Calculations on trigonal Hf2TaC3(10-10) (space group P-3m1) (slab thickness = 8.3 Å) with r²SCAN yield a work function of 3.81 eV. With r²SCAN, we obtain for a (001) film of PtGa (about 8 Å thick, with In for the outermost Pt) a work function of 4.18 eV.